Calculated properties

LAK on r2SCAN geometries gives an O atom (bonded to 3 Ga; 1.97 Å from the defect) at an O vacancy (charge +2; the missing O was bonded to 4 Ga; nearest metals Ga at 2.1 Å, Ga at 2.1 Å, Ga at 2.3 Å, Ga at 2.4 Å and Ga at 3.1 Å) in a-Ga2O3 (remark: such values missed their lab check; a learned potential made the glass) a ¹⁷O NMR quadrupolar coupling parameter C_Q of 5.14 MHz.
LAK on r2SCAN geometries predicts that an O atom (bonded to 3 Ga; 3.66 Å from the defect) at an O vacancy (charge +2; the missing O was bonded to 3 Ga; nearest metals Ga at 2.2 Å, Ga at 2.3 Å, Ga at 2.4 Å, Ga at 2.9 Å and Ga at 3.3 Å) in amorphous gallium-zinc oxide (5:1 Ga:Zn) (remark: such values missed their lab check; a learned potential made the glass) has a ¹⁷O NMR quadrupolar coupling parameter C_Q of 5.64 MHz.
LAK on r2SCAN geometries predicts that an O atom (bonded to 1 Ga and 2 Zn; 2.89 Å from the defect) at an O vacancy (charge 0; the missing O was bonded to 2 Ga and 1 Zn; nearest metals Ga at 1.5 Å, Ga at 1.6 Å, Zn at 2.3 Å, Zn at 3.3 Å and Ga at 3.6 Å) in amorphous Ga-Zn oxide (Ga:Zn = 1:1) (remark: such values missed their lab check; a learned potential made the glass) has a ¹⁷O NMR quadrupolar coupling parameter C_Q of 5.44 MHz.
HSE06 on r2SCAN geometries gives an O atom (neighbours Ga at 1.87 Å (which has 5 O), Ga at 2.11 Å (3 O), In at 2.23 Å (6 O), In at 2.30 Å (5 O); 2.84 Å from the defect) at an O vacancy holding one H (charge -1; as H on metal; the missing O was bonded to 3 In and 1 Ga; nearest metals Ga at 1.9 Å, In at 2.4 Å, In at 2.6 Å, In at 2.7 Å and In at 3.1 Å) in amorphous indium-gallium oxide (1:1 In:Ga) (remark: such values missed their lab check; a learned potential made the glass; it may ionize in a larger cell; metals trap two of the electrons, and in HSE06 such forms are almost never as stable as charge +1; includes a lasting rearrangement of the glass) a ¹⁷O NMR quadrupolar coupling parameter C_Q of 2.34 MHz and an electric-field-gradient (EFG) asymmetry η of 0.63.
HSE06 on r2SCAN geometries predicts that an O atom (bonded to 3 Ga; 3.09 Å from the defect) at interstitial H (charge +1; as a hydroxyl; nearest metals Ga at 2.3 Å, Ga at 2.5 Å, Ga at 2.6 Å, In at 2.8 Å and In at 2.9 Å) in amorphous In-Ga oxide (In:Ga = 1:2) (remark: such values missed their lab check; a learned potential made the glass) has a ¹⁷O NMR quadrupolar coupling parameter C_Q of 5.60 MHz.
HSE06 on r2SCAN geometries predicts that an O atom (bonded to 2 In and 2 Zn; 3.02 Å from the defect) at interstitial H (charge +1; as a hydroxyl; nearest metals Zn at 2.4 Å, In at 2.5 Å, Zn at 2.7 Å, In at 2.7 Å and Ga at 3.0 Å) in amorphous In-Ga-Zn-O (In:Ga:Zn = 2:1:3) (remark: such values missed their lab check; a learned potential made the glass; includes a lasting rearrangement of the glass) has a ¹⁷O NMR quadrupolar coupling parameter C_Q of -3.24 MHz.
LAK on r2SCAN geometries gives an O atom (bonded to 3 In and 1 Zn; 3.98 Å from the defect) at interstitial H (charge -1; as a hydroxyl; nearest metals Zn at 2.3 Å, Zn at 2.6 Å, In at 2.7 Å, In at 2.7 Å and In at 3.0 Å) in amorphous indium-zinc oxide (5:1 In:Zn) (remark: such values missed their lab check; a learned potential made the glass; it may ionize in a larger cell; metals trap two of the electrons, and in HSE06 such forms are almost never as stable as charge +1; includes a lasting rearrangement of the glass) a ¹⁷O NMR quadrupolar coupling parameter C_Q of 1.82 MHz.
HSE06 on r2SCAN geometries gives an O atom (neighbours In at 2.06 Å (which has 5 O), In at 2.08 Å (5 O), In at 2.08 Å (5 O); 2.52 Å from the defect) at an O vacancy (charge +2; the missing O was bonded to 4 In; nearest metals In at 2.4 Å, In at 2.4 Å, In at 2.4 Å, In at 2.5 Å and In at 3.1 Å) in amorphous In2O3 (remark: such values missed their lab check; a learned potential made the glass) a ¹⁷O NMR quadrupolar coupling parameter C_Q of 4.38 MHz and an electric-field-gradient (EFG) asymmetry η of 0.44.
HSE06 on r2SCAN geometries gives an O atom (bonded to 2 Ga and 1 Zn; 3.78 Å from the defect) at an O vacancy (charge +2; the missing O was bonded to 2 Ga and 1 Zn; nearest metals Ga at 2.0 Å, Zn at 2.5 Å, Zn at 3.1 Å, Ga at 3.2 Å and Zn at 3.4 Å) in amorphous In-Ga-Zn-O (In:Ga:Zn = 1:3:6) (remark: such values missed their lab check; a learned potential made the glass; includes a lasting rearrangement of the glass) a ¹⁷O NMR quadrupolar coupling parameter C_Q of 3.69 MHz.
r2SCAN predicts that an O atom (bonded to 4 Zn; 3.89 Å from the defect) at an O vacancy (charge +2; the missing O was bonded to 1 Ga and 2 Zn; nearest metals Zn at 2.1 Å, Zn at 2.3 Å, Ga at 2.9 Å, Zn at 3.1 Å and Zn at 3.2 Å) in amorphous In-Ga-Zn-O (In:Ga:Zn = 1:1:4) (remark: such values missed their lab check; a learned potential made the glass; the sign means little, as η is near 1) has a ¹⁷O NMR quadrupolar coupling parameter C_Q of 2.35 MHz and an electric-field-gradient (EFG) asymmetry η of 0.93.
HSE06 on r2SCAN geometries gives an O atom (bonded to 3 Ga; 2.88 Å from the defect) at an O vacancy holding one H (charge +1; as H on metal; the missing O was bonded to 3 Ga; nearest metals Ga at 1.9 Å, Ga at 2.2 Å, Ga at 2.5 Å, Ga at 3.4 Å and Ga at 3.4 Å) in amorphous indium-gallium oxide (1:5 In:Ga) (remark: such values missed their lab check; a learned potential made the glass; includes a lasting rearrangement of the glass) a ¹⁷O NMR quadrupolar coupling parameter C_Q of 4.87 MHz.
HSE06 on r2SCAN geometries gives an O atom (bonded to 2 In and 1 Ga; 2.99 Å from the defect) at an O vacancy (charge +2; the missing O was bonded to 1 In and 2 Ga; nearest metals Ga at 2.0 Å, In at 2.6 Å, Zn at 2.8 Å, Ga at 2.8 Å and Ga at 3.2 Å) in reduced-density amorphous InGaZnO4 (ρ = 5.24 g cm⁻³) (remark: such values missed their lab check; a learned potential made the glass; includes a lasting rearrangement of the glass) a ¹⁷O NMR quadrupolar coupling parameter C_Q of 4.09 MHz.
LAK on r2SCAN geometries gives an O atom (bonded to 2 In and 1 Ga; 3.23 Å from the defect) at interstitial H (charge +1; as a hydroxyl; nearest metals In at 2.5 Å, In at 2.5 Å, In at 2.8 Å, In at 3.0 Å and In at 3.1 Å) in amorphous indium-gallium oxide (2:1 In:Ga) (remark: such values missed their lab check; a learned potential made the glass) a ¹⁷O NMR quadrupolar coupling parameter C_Q of 3.45 MHz.
LAK on r2SCAN geometries predicts that an O atom (bonded to 2 In, 1 Ga and 1 Zn; 3.04 Å from the defect) at an O vacancy holding two H (charge 0; as one H on metal and a hydroxyl; the missing O was bonded to 2 In and 1 Ga; nearest metals Ga at 1.9 Å, In at 2.3 Å, In at 2.5 Å, Zn at 3.2 Å and Zn at 3.8 Å) in amorphous In-Ga-Zn-O (In:Ga:Zn = 5:1:6) (remark: such values missed their lab check; a learned potential made the glass; it may ionize in a larger cell) has a ¹⁷O NMR quadrupolar coupling parameter C_Q of 2.38 MHz.
LAK on r2SCAN geometries gives an O atom (bonded to 3 In and 1 Ga; 2.41 Å from the defect) at an O vacancy (charge 0; the missing O was bonded to 3 In and 1 Ga; nearest metals Ga at 1.6 Å, In at 2.0 Å, In at 2.6 Å, In at 2.6 Å and In at 3.6 Å) in amorphous In-Ga-Zn-O (In:Ga:Zn = 3:2:1) (remark: such values missed their lab check; a learned potential made the glass) a ¹⁷O NMR quadrupolar coupling parameter C_Q of -3.37 MHz.
HSE06 on r2SCAN geometries gives an O atom (bonded to 4 Zn; 3.68 Å from the defect) at interstitial H (charge -1; as H on metal; nearest metals Zn at 1.7 Å, Zn at 1.8 Å, Zn at 2.2 Å, Zn at 2.7 Å and Zn at 2.7 Å) in amorphous indium-zinc oxide (1:5 In:Zn) (remark: such values missed their lab check; a learned potential made the glass; usually not the lowest form at this charge; the sign means little, as η is near 1) a ¹⁷O NMR quadrupolar coupling parameter C_Q of -2.25 MHz.